* In2GaSb3 (P3m1): LDA V/N 32 Å^3/atom
* CrMgCl6 (#148): MACE-MPA-0 (machine-learned potential) (remark: without LO-TO splitting) highest-frequency Γ mode without LO–TO splitting 296 cm-1
* ZrMoS4 (Pm), +3% biaxial strain in the (001) plane: TASK DOS within ~0.2 eV of EF 0.522 states/eV per atom
* As2OSeS (P1): rVV10 directional harmonic mean hole mass ⟨1/mh*⟩⁻¹ 0.347 mₑ, arithmetic mean of the Voigt and Reuss shear moduli 11.16 GPa, E_Hill 28.23 GPa, highest Gamma-point phonon wavenumber of the calculated cell 656.6 cm-1, isotropic Poisson ratio (VRH) 0.266
* Ag2CsCl3 (#71): M06-SX calculated band gap 3.3 eV
* ZrTiGe (#46): rev-vdW-DF2 (remark: doubtful: it includes the strain energy of another functional's geometry) E_f -0.6 eV/atom
* LaAu2AgZn2 (P-3m1): HSE06 (remark: doubtful: it includes the strain energy of another functional's geometry) E_f -0.5 eV/atom
* TiSi3C4 (#115): PET-OMat-S (machine-learned potential) arithmetic mean of the Voigt and Reuss shear moduli 84.77 GPa, E_Hill 221.2 GPa, elastic tensor component C11 407.1 GPa, elastic tensor component C12 32.63 GPa, elastic tensor component C13 122.3 GPa, elastic tensor component C33 330.8 GPa
* Ir3Fe (#123), (001) in-plane biaxial strain of +2.25%: r²SCAN DOS within ~0.4 eV of EF 0.933 states/eV per atom, highest Gamma-point phonon wavenumber of the calculated cell 210.1 cm-1, largest local magnetic moment (spin contribution) 3.280 Bohr magnetons, E(ε) − E(0) 17.98 meV per atom, mean biaxial stress (tension positive) 9.043 GPa
* LaPdSn (P-62m): rSCAN DOS within ~0.2 eV of EF 0.278 states/eV per atom
* HfGe3Si2N8 (#160): PBEsol calculated minimum direct band gap 1.781 eV
* ordered Mg0.5Cd0.5S (#141): BEEF-vdW V/N 20 Å^3/atom
* Cu2TeCl6 (#148): r2SCAN+D3(BJ) lowest q = 0 optical phonon frequency ν_opt (minus sign if imaginary) 57.15 cm-1
* InAl3Sb4 (P3m1): PET-OMat-S (machine-learned potential) lowest q = 0 optical phonon frequency ν_opt (minus sign if imaginary) 31.33 cm-1
* Pd4Ru2Sc3Zr3 (#139), (110) in-plane biaxial strain of -0.8%: PBEsol (remark: without LO-TO splitting) highest-frequency Γ mode without LO–TO splitting 264 cm-1
* IrO2 (#136), (110) in-plane biaxial strain of -3.6%: LAK DOS within ~0.2 eV of EF 0.443 states/eV per atom